formula  symmetry  system  method  remark  result
gas-phase dissociative electron attachment e⁻ + FeCp(CO)2 → Fe(CO)2⁻ + Cp  -  -  PBE0-D3(BJ)//ωB97X-D3(BJ)  not checked against measurements; the double hybrid and the other functionals disagree; a ground state's spin is unsure  thermodynamic energy threshold E_thr at 0 K 2.80 eV
Pca2₁ HfO2 with Al on 3.12% and V on 3.12% of the cation sites  -  stress-free, one quasi-random Hf30AlVO64 cell, single domain, axis 1 the long one and 3 along the polarization as counted from fluorite  DFT (LDA)  not checked against measurements  d33 -2.4 pm/V; d31 -4.8 pm/V; d32 -2.0 pm/V; d15 -3.6 pm/V; d24 9.3 pm/V; d33,f (clamped film, along c) -4.37 pm/V
LiF(100) surface  -  reaction Li* + F* + Sn(acac)2(g) → Li(acac)* + SnF(acac)(g) at a top Li atom (originally bonded to 5 F), 1.18 nm² cell  rev-vdW-DF2//r2SCAN+rVV10  not checked against measurements  reaction energy of ligand uptake 0.79 eV
outward diffusion of N at the Al/Ir-terminated IrAl(110) surface  -  2.0 N atoms/nm², from its most stable site up to 2.15 Å deep to that on the surface  BEEF-vdW + harmonic transition-state theory on rescaled rev-vdW-DF2 geometries and vibrations  not checked against measurements  decadic logarithm of the 200 °C rate coefficient in s⁻¹ 12.1; decadic logarithm of the 300 °C rate coefficient in s⁻¹ 12.2; decadic logarithm of the 400 °C rate coefficient in s⁻¹ 12.3
stepped silicon (001)-(2×1) surface, rebonded SB edge structure, all other surface sites capped by H  -  reaction SiHCl3(g) → SiCl3* + H* (dissociative adsorption) at two neighbouring rebonded atoms at a step's foot (bare Si and bare Si), 4.73 nm² cell  RPBE//r2SCAN+rVV10  r2SCAN+rVV10 missed its lab check on barriers  activation barrier relative to the adsorbed state 0.04 eV; ETS − E(separated reactants) 0.22 eV; activation energy for the back reaction 2.18 eV; overall barrier height, largest energy difference between any state and a later, higher one 0.22 eV
low-density a-InGaZnO4 (ρ = 5.53 g/cm³)  -  In atom (bonded to 5 O; 2.46 Å from the defect) at an O vacancy (charge +2; the missing O was bonded to 1 In, 1 Ga and 2 Zn; nearest metals Ga at 2.4 Å, In at 2.5 Å, Zn at 2.5 Å, Zn at 2.8 Å and Ga at 3.2 Å)  DFT-r2SCAN  not checked against measurements; a learned potential made the glass; without the cell's charged background, about 0.2 eV higher per unit of positive charge; with the core hole its sign may differ  initial-state In 1s core-level binding energy shift relative to the In average in the defect-free film 0.13 eV; initial-state In 1s core-level shift (CLS) from the same atom's binding energy in the pristine structure 0.43 eV
silver  Fm-3m  vacancy-mediated jump of one Rh solute atom into an adjacent vacant Ag site, 2.9 Å jump with fractional vector 0, 0.5, 0.5  RPBE + a wind-force scattering model  the same calculation in r2SCAN missed its lab check  electromigration wind-force coefficient K, Z*_wind × ρ, with j parallel to the jump vector (negative = force in the direction of electron flow) -363 micro-ohm cm
one Al atom on a free-standing trigonal-prismatic (1H) WS2 monolayer missing two adjacent S atoms from its upper face  -  where it lands from below  r2SCAN+rVV10  this method missed its lab check  out-of-plane position relative to the sheet center plane -3.34 Å
decomposition SiH2N(CH3)2* → SiHN(CH3)2* + H* over MnP-structured RhSi (011), Si termination, axes b < a < c  -  -  harmonic transition-state theory on rev-vdW-DF2  this method missed its lab check on barriers  log10 of the forward rate coefficient in s⁻¹ at 200 °C 8.6; log10 of the forward rate coefficient in s⁻¹ at 300 °C 9.4; log10 of the forward rate coefficient in s⁻¹ at 400 °C 10.0; common logarithm of the rate constant of the back reaction in s⁻¹ per site, at 300 °C and unit coverages 9.7
180° domain boundary on (10-10) in wurtzite Al0.167Ga0.833N  -  the zigzag inversion boundary IDB*, one random arrangement of 216 sites  r2SCAN+rVV10  -  average gallium bond length within a domain 1.943 Å; average aluminum bond length within a domain 1.893 Å; d_mean(Ga) at the domain wall 1.938 Å; d_mean(Al) at the domain wall 1.887 Å
Nb at the coincidence interface of Mo(110) with β-Si3N4(0001)  -  one solute atom per 1.05 nm², matched at 15:2 surface cells, rotated by 19.5°, Si3N4 strained by 3.6% and 1.5%  DFT-PBEsol  the same calculation in r2SCAN missed its lab check; an idealized interface, with no sites tried inside the Si3N4  Δ(2γ_int) per solute atom in the Rice-Wang model, solute on the Mo fracture surface (negative = embrittling) 0.40 eV
non-crystalline SiO2 with 4.1 surface OH per nm²  -  reaction O-H* + (O)2ZrCl2* → (O)3ZrCl* + HCl (later ligand exchange; following O-H* + ZrCl4 → O-ZrCl3* + HCl and then O-H* + O-ZrCl3* → (O)2ZrCl2* + HCl; the grafted Zr is bonded to two O and one OH of the surface), 1.45 nm² cell  rev-vdW-DF2//r2SCAN+rVV10  r2SCAN+rVV10 missed its lab check on barriers; one patch of a glass that a learned potential made  ΔE‡ 0.88 eV; reverse barrier from the adsorbed products 0.27 eV; ΔE‡_overall, largest rise from any state to a subsequent one, desorption step included 1.17 eV